Formula & Space group & Case & Method & Remark & CQ(¹¹⁵In) [MHz] & net spin within the atom's Voronoi cell [electrons] \\
\hline
bixbyite In2O3 & Ia-3 & Mg on In's site next to Mg on In's site, charge -1, spin 1/2, on the In site with 6 O at a mean 2.18 Å and the In site with 6 O at a mean 2.19 Å, about C1 symmetry, nucleus: In with 5 O at 2.11 to 2.20 Å, 2.56 Å from the atom with the most spin & r2SCAN on HSE06 geometries & this charge is never the stable one & 116 & -0.004 \\